{"formula": "KMnBiCl6", "sg": "P312", "xc": "DFT (PBEsol)", "remark": "without LO-TO splitting", "highest zone-center phonon frequency [cm⁻¹]": 250}
{"formula": "PdCu2Ag", "sg": "P4/mmm", "xc": "HSE12s", "remark": "without LO-TO splitting", "highest zone-center phonon frequency [cm⁻¹]": 207}
{"formula": "HfSiSe", "sg": "P4/nmm", "case": "+2% biaxial strain in the (100) plane, other dimensions held", "xc": "r2SCAN meta-GGA", "remark": "without LO-TO splitting", "highest zone-center phonon frequency [cm⁻¹]": 328}
{"formula": "MoCo3Si4", "sg": "R3", "xc": "GFN1-xTB (tight binding)", "remark": "without LO-TO splitting", "highest zone-center phonon frequency [cm⁻¹]": 397}
{"formula": "TiAl8", "sg": "I4/mmm", "xc": "optPBE-vdW", "remark": "without LO-TO splitting", "highest zone-center phonon frequency [cm⁻¹]": 279}
{"formula": "Ce2ZrO6", "sg": "P-3m1", "xc": "DFT (PBEsol)", "remark": "without LO-TO splitting", "highest zone-center phonon frequency [cm⁻¹]": 562}
{"formula": "SnIn4Se7", "sg": "P-3m1", "xc": "rev-vdW-DF2", "remark": "without LO-TO splitting", "highest zone-center phonon frequency [cm⁻¹]": 189}
{"formula": "AgTl5", "sg": "I4/mcm", "xc": "r2SCAN meta-GGA", "remark": "without LO-TO splitting", "highest zone-center phonon frequency [cm⁻¹]": 92}
{"formula": "Sr3SiH2", "sg": "Cmcm", "xc": "DFT (PBEsol)", "remark": "without LO-TO splitting", "highest zone-center phonon frequency [cm⁻¹]": 1006}
{"formula": "Ga2TeSe", "sg": "P63mc", "case": "-1.6% biaxial strain in the (0001) plane", "xc": "r2SCAN+D3(BJ)", "remark": "without LO-TO splitting", "highest zone-center phonon frequency [cm⁻¹]": 304}
{"formula": "MnAuNiAl", "sg": "Pmmm", "xc": "DFT (PBEsol)", "remark": "not the ground state; without LO-TO splitting", "highest zone-center phonon frequency [cm⁻¹]": 324}
{"formula": "FeNi2Pd2Cu3", "sg": "P4mm", "xc": "PET-OMat-S (machine-learned potential)", "remark": "without LO-TO splitting", "highest zone-center phonon frequency [cm⁻¹]": 255}
{"formula": "C6H18Cr2N12", "sg": "R-3", "case": "at 4 GPa", "xc": "r2SCAN+rVV10", "remark": "without LO-TO splitting", "highest zone-center phonon frequency [cm⁻¹]": 3523}
{"formula": "CsKCd2As2", "sg": "P3m1", "xc": "DFT (PBEsol)", "remark": "without LO-TO splitting", "highest zone-center phonon frequency [cm⁻¹]": 179}
{"formula": "Sn4Si7C", "sg": "P3m1", "xc": "PET-MAD-S 1.6 (machine-learned potential)", "remark": "without LO-TO splitting", "highest zone-center phonon frequency [cm⁻¹]": 591}
{"formula": "Mg2InN", "sg": "R-3m", "xc": "DFT-LDA", "remark": "without LO-TO splitting", "highest zone-center phonon frequency [cm⁻¹]": 517}
{"formula": "Co3Ni8", "sg": "C2/m", "xc": "EAM (force field)", "remark": "without LO-TO splitting", "highest zone-center phonon frequency [cm⁻¹]": 310}
{"formula": "La2Pt4InSn3", "sg": "P-4m2", "xc": "PET-MAD-S 1.6 (machine-learned potential)", "remark": "without LO-TO splitting", "highest zone-center phonon frequency [cm⁻¹]": 192}
{"formula": "Gd4PtHg2Ga", "sg": "Pmmm", "case": "-2.25% uniaxial strain along [010]", "xc": "r2SCAN meta-GGA", "remark": "without LO-TO splitting", "highest zone-center phonon frequency [cm⁻¹]": 149}
{"formula": "Pb2SnSiP4", "sg": "I-4", "xc": "DFT-LDA", "remark": "doubtful: it relaxed to a cell whose proportions differ from the given one's by over 8%; without LO-TO splitting", "highest zone-center phonon frequency [cm⁻¹]": 479}
{"formula": "MgSc2SnO6", "sg": "P-6m2", "xc": "rigid-ion Morse (force field)", "remark": "without LO-TO splitting", "highest zone-center phonon frequency [cm⁻¹]": 752}
{"formula": "FePt2Co", "sg": "Pmmm", "xc": "HSE06 hybrid DFT", "remark": "without LO-TO splitting", "highest zone-center phonon frequency [cm⁻¹]": 235}
{"formula": "TiRuFeAl", "sg": "F-43m", "xc": "PET-OMat-S (machine-learned potential)", "remark": "without LO-TO splitting", "highest zone-center phonon frequency [cm⁻¹]": 330}
{"formula": "Ca4Pd4AlCd", "sg": "Pmmm", "xc": "PET-OMat-S (machine-learned potential)", "remark": "without LO-TO splitting", "highest zone-center phonon frequency [cm⁻¹]": 252}
{"formula": "MoFeIr2", "sg": "P4/mmm", "xc": "DFT (PBEsol)", "remark": "without LO-TO splitting", "highest zone-center phonon frequency [cm⁻¹]": 205}
{"formula": "CdZn4SSe4", "sg": "I-4m2", "xc": "PET-OMat-S (machine-learned potential)", "remark": "without LO-TO splitting", "highest zone-center phonon frequency [cm⁻¹]": 281}
{"formula": "ZrW4Se10", "sg": "P-3m1", "xc": "rVV10", "remark": "without LO-TO splitting", "highest zone-center phonon frequency [cm⁻¹]": 277}
{"formula": "KRhSe2", "sg": "R-3m", "xc": "PET-OMAD-S (machine-learned potential)", "remark": "without LO-TO splitting", "highest zone-center phonon frequency [cm⁻¹]": 229}
{"formula": "PdAg6", "sg": "R-3m", "xc": "EAM (force field)", "remark": "without LO-TO splitting", "highest zone-center phonon frequency [cm⁻¹]": 157}
{"formula": "Co4NiSi5", "sg": "P4/m", "xc": "SevenNet-l3i5 (machine-learned potential)", "remark": "without LO-TO splitting", "highest zone-center phonon frequency [cm⁻¹]": 423}
{"formula": "La8Pd2Ag", "sg": "C2/m", "xc": "PET-MAD-S 1.6 (machine-learned potential)", "remark": "without LO-TO splitting", "highest zone-center phonon frequency [cm⁻¹]": 121}
{"formula": "NaAl2TaO6", "sg": "R-3", "xc": "MACE-MPA-0 (machine-learned potential)", "remark": "without LO-TO splitting", "highest zone-center phonon frequency [cm⁻¹]": 845}